| formula | symmetry | case | method | atomic volume [Å³/atom] |
|---|---|---|---|---|
| CuMgSSe | R3m | - | r2SCAN+SOC | 21.5 |
| GeNbSiZr | Pmmm | -1% (100) biaxial strain | r2SCAN meta-GGA | 17.3 |